DFT results

MGGAC run on Zr3Sn intermetallic (space group Cmcm, No. 63), (001) surface plane, 10.3 Å thick film finished: work function = 4.2 eV
DFT (r2SCAN) run on HfZr4C4 (hafnium zirconium carbide) (space group I4/m, No. 87), neutral Zr vacancy (VZr), 36-atom cell, μ_i = μ_i(pure element) finished: formation energy = 6.9 eV